optB88-vdW//rev-vdW-DF2 gives the decomposition of surface-bound CH3CH2I to surface-bound CH2CH2I and H on Rh(111) with 3.0 coadsorbed CH2CHCH2 per nm² (in-plane cell area 1.01 nm²) (remark: the same calculation in rev-vdW-DF2 missed its lab check on clean surfaces' barriers; the layer rearranges into a higher form than its reference, and a lower one may exist; an adsorbed state may be short-lived) a reverse activation barrier from the separately adsorbed products of 0.70 eV. rev-vdW-DF2 predicts that the Ir(PF3)* → Ir* + PF3* step on an IrSi(011) surface (b < a < c) terminated by Si and precovered with 16.5 Si atoms per nm² (in-plane cell area 1.57 nm²) (remark: this method missed its lab check on clean surfaces' barriers; the surface itself rearranges; only an estimate, as no saddle converged) has a reverse activation barrier from the separately adsorbed products of 0.40 eV. optB88-vdW//rev-vdW-DF2 predicts that the reaction HCOOH* → HCOO* + H* on Ru(10-15) precovered with 1.8 PhEt per nm² (1.69 nm² cell, PhEt: ethylbenzene) (remark: the same calculation in rev-vdW-DF2 missed its lab check on clean surfaces' barriers) has a reverse activation barrier from the separately adsorbed products of 2.16 eV. RPBE//rev-vdW-DF2 gives the formation of 2 SiH3_ads from Si2H6_ads on the Mo(110) surface initially covered with 2.3 × 10¹⁴ Cp per cm² (in-plane cell area 1.75 nm²) (remark: the path may rise further; only an estimate, as no saddle converged) a reverse activation barrier from the separately adsorbed products of 3.64 eV. RPBE//rev-vdW-DF2 predicts that the reaction SiH3CH3* → CH3* + SiH3* on Si-terminated NiSi2(111) precovered with 5.2 CH3 per nm² (in-plane cell area 1.15 nm²) has a reverse activation barrier from the separately adsorbed products of 2.15 eV and an energy of the transition state relative to the gas-phase reactant of 2.58 eV. rev-vdW-DF2 predicts that the reaction SiH4* → SiH3* + H* on Ru/Si-terminated CsCl-type RuSi(110) precovered with 8.2 Cl per nm² (in-plane cell area 0.97 nm²) (remark: this method missed its lab check on clean surfaces' barriers; the surface itself rearranges; the layer rearranges into a lower form than its reference; the layer has a lower arrangement that the search missed; the layer rearranges into a higher form than its reference, and a lower one may exist; the search may have missed a lower arrangement of the layer) has a reverse activation barrier from the separately adsorbed products of 0.27 eV. RPBE//rev-vdW-DF2 gives Ir(C2H4)* → Ir* + C2H4* on the Al/Ir-terminated IrAl(110) surface with 5.9 AlCl nm⁻² preadsorbed (in-plane cell area 1.02 nm²) (remark: an adsorbed state may be short-lived; the layer rearranges into a higher form than its reference, and a lower one may exist; only an estimate, as no saddle converged) a reverse activation barrier from the separately adsorbed products of 1.58 eV. optB88-vdW//rev-vdW-DF2 gives the splitting of adsorbed SiH3CH3 into adsorbed SiH2CH3 and one hydrogen adatom on Si-terminated Mo3Si(110) with silicon predeposited at an areal density of 17.7 atoms/nm² (in-plane cell area 1.35 nm²) (remark: the same calculation in rev-vdW-DF2 missed its lab check on clean surfaces' barriers; the surface itself rearranges; the layer rearranges into a lower form than its reference; the search may have missed a lower arrangement of the layer) a reverse activation barrier from the separately adsorbed products of 1.32 eV. r2SCAN+rVV10//rev-vdW-DF2 predicts that the dissociation of adsorbed SiH3Cl into adsorbed SiH3 and Cl on the Co-covered, Si-terminated CoSi2(111) surface (5.4 Co nm⁻²) (in-plane cell area 1.12 nm²) (remark: the same calculation in rev-vdW-DF2 missed its lab check on clean surfaces' barriers; may include the slab's own magnetism; the barrier may be too low, as DFT didn't follow the whole path) has a reverse activation barrier from the separately adsorbed products of 1.05 eV. RPBE//rev-vdW-DF2 gives cleavage of SiH2Cl2* into SiH2Cl* + Cl* on a NbSi2(10-12) slab terminated by Si and pre-covered by 7.8 CH3O per nm² (in-plane cell area 1.53 nm²) (remark: the surface itself rearranges; the layer rearranges into a higher form than its reference, and a lower one may exist; only an estimate, as no saddle converged; further bonds break past the saddle) a reverse activation barrier from the separately adsorbed products of 1.09 eV and an energy of the transition state relative to the gas-phase reactant of 2.94 eV. optB88-vdW//rev-vdW-DF2 gives the dissociation of adsorbed Si3H8 into adsorbed SiH3SiH2SiH2 and H on the Si-terminated C54-TiSi2(111) surface precovered with 4.4 CH3CH(CH3)O/nm² (in-plane cell area 1.36 nm²) (remark: the same calculation in rev-vdW-DF2 missed its lab check on clean surfaces' barriers; the surface itself rearranges; the layer rearranges into a higher form than its reference, and a lower one may exist; the layer has a lower arrangement that the search missed; the saddle has no imaginary mode on a rigid slab; counts from the reactant's rearranged layer; the top may be too high, as its layer is in a higher form than the reactant's; the search may have missed a lower arrangement of the layer; the barrier may be too low, as DFT didn't follow the whole path) a reverse activation barrier from the separately adsorbed products of 1.86 eV. optB88-vdW//rev-vdW-DF2 predicts that the reaction Si3H8* → SiH3SiH2* + SiH3* on Si-terminated tetragonal MoSi2(112) precovered with 4.0 N(CH3)2 per nm² (1.24 nm² cell) (remark: the same calculation in rev-vdW-DF2 missed its lab check on clean surfaces' barriers; an adsorbed state may be short-lived; only an estimate, as no saddle converged) has a reverse activation barrier from the separately adsorbed products of 2.02 eV. RPBE//rev-vdW-DF2 predicts that the reaction Al(CH3)3* → Al(CH3)2* + CH3* on Al/Ni-terminated NiAl(110) precovered with 3.2 PF3 per nm² (0.94 nm² cell) has a reverse activation barrier from the separately adsorbed products of 0.84 eV, an energy of the transition state relative to the gas-phase reactant of 1.38 eV and an energy of the transition state less that on the clean surface, both relative to the gas of 1.14 eV. r2SCAN+rVV10//rev-vdW-DF2 predicts that SiH2I2* → SiH2I* + I* on the Ni-terminated (100) surface of δ-Ni2Si (b < a < c setting) with 2.9 PF3/nm² preadsorbed (in-plane cell area 1.05 nm²) (remark: the same calculation in rev-vdW-DF2 missed its lab check on clean surfaces' barriers; the layer rearranges into a higher form than its reference, and a lower one may exist) has a reverse activation barrier from the separately adsorbed products of 1.23 eV, an energy of the transition state relative to the gas-phase reactant of -2.05 eV and an energy of the transition state less that on the clean surface, both relative to the gas of 0.46 eV. optB88-vdW//rev-vdW-DF2 gives the reaction SiH4* → SiH3* + H* on Si-terminated tetragonal WSi2(112) precovered with 16.9 F per nm² (1.24 nm² cell) (remark: the same calculation in rev-vdW-DF2 missed its lab check on clean surfaces' barriers; the surface itself rearranges; the layer rearranges into a lower form than its reference; the layer rearranges into a higher form than its reference, and a lower one may exist; the layer has a lower arrangement that the search missed; may include a further rebuilding of the surface) a reverse activation barrier from the separately adsorbed products of 1.50 eV. optB88-vdW//rev-vdW-DF2 gives Si2H6 decomposition (Si2H6* → 2 SiH3*) on Ni/Si-terminated NiSi(111) predosed with 1.7 CH2CHCH2 per nm² (in-plane cell area 1.16 nm²) (remark: the same calculation in rev-vdW-DF2 missed its lab check on clean surfaces' barriers; the saddle has no imaginary mode on a rigid slab; the surface itself rearranges; an earlier saddle may be higher) a reverse activation barrier from the separately adsorbed products of 1.57 eV and an energy of the transition state relative to the gas-phase reactant of -0.34 eV. optB88-vdW//rev-vdW-DF2 gives the reaction Si3H8* + I* → SiH3SiH2SiH2* + HI* on Si-terminated TaSi2(10-12) precovered with 6.5 I per nm² (1.53 nm² cell) (remark: the same calculation in rev-vdW-DF2 missed its lab check on clean surfaces' barriers; the surface itself rearranges; an adsorbed state may be short-lived; the barrier may be too high, as the path starts above the reactants' lowest state; the layer rearranges into a higher form than its reference, and a lower one may exist; the search may have missed a lower arrangement of the layer; a lower path, on which other bonds change too, may exist) a reverse activation barrier from the separately adsorbed products of 1.54 eV. RPBE//rev-vdW-DF2 predicts that the reaction SiH4* + F* → SiH3* + HF* on Si-terminated PtSi(011) (axes b < a < c) precovered with 5.1 F per nm² (1.58 nm² cell) (remark: the barrier may be too high, as the path starts above the reactants' lowest state) has a reverse activation barrier from the separately adsorbed products of 1.70 eV and an energy of the transition state less that on the clean surface, both relative to the gas of 1.46 eV. rev-vdW-DF2 predicts that dissociation of adsorbed O2 into 2 adsorbed O on Ir(111) precovered with 2.5 N,N'-dimethylacetamidinate per nm² (1.61 nm² cell, Me-amd: N,N'-dimethylacetamidinate) (remark: this method missed its lab check on clean surfaces' barriers) has a reverse activation barrier from the separately adsorbed products of 2.18 eV. RPBE//rev-vdW-DF2 predicts that the reaction Rh(Cp)* → Rh(cyclo[CCHCHCHCH])* + H* on Si-terminated MnP-type RhSi(011) (axes b < a < c) precovered with 15.2 Si per nm² (in-plane cell area 1.58 nm²) (remark: the surface itself rearranges; an adsorbed state may be short-lived) has a reverse activation barrier from the separately adsorbed products of 1.98 eV. RPBE//rev-vdW-DF2 predicts that SiH2Cl2* → SiHCl2* + H* on Co/Si-terminated CoSi(100) with 2.6 acac per nm² (1.56 nm² cell, acac: acetylacetonate) has a reverse activation barrier from the separately adsorbed products of 1.44 eV. RPBE//rev-vdW-DF2 predicts that Al(CH3)3* ⟶ Al(CH3)2* + CH3* on Al/Sc-terminated Al3Sc(111) with a prior CH3 areal density of 8.6 per nm² (in-plane cell area 1.16 nm²) (remark: the barrier may be too high, as the path starts above the reactants' lowest state) has a reverse activation barrier from the separately adsorbed products of 0.85 eV and an energy of the transition state relative to the gas-phase reactant of 3.02 eV. optB88-vdW//rev-vdW-DF2 gives the reaction Rh(CH2CHCH2)* → Rh* + CH2CHCH2* on Al/Rh-terminated RhAl(110) precovered with 3.0 Cl per nm² (1.01 nm² cell) (remark: the same calculation in rev-vdW-DF2 missed its lab check on clean surfaces' barriers; DFT didn't follow the whole path) a reverse activation barrier from the separately adsorbed products of 0.83 eV and an energy of the transition state less that on the clean surface, both relative to the gas of 0.00 eV. RPBE//rev-vdW-DF2 gives the reaction Al(CH3)3* → Al(CH3)2* + CH3* on Al/Co-terminated CoAl(110) precovered with 6.6 Cl per nm² (0.91 nm² cell) (remark: the saddle has no imaginary mode on a rigid slab; the layer rearranges into a higher form than its reference, and a lower one may exist; DFT didn't follow the whole path) a reverse activation barrier from the separately adsorbed products of 1.25 eV. rev-vdW-DF2 predicts that the reaction CH2C(C)CH2* → CH2C(C)CH* + H* on Al-terminated RuAl(100) precovered with 1.9 tmm per nm² (1.07 nm² cell, tmm: trimethylenemethane) (remark: this method missed its lab check on clean surfaces' barriers) has a reverse activation barrier from the separately adsorbed products of 0.50 eV.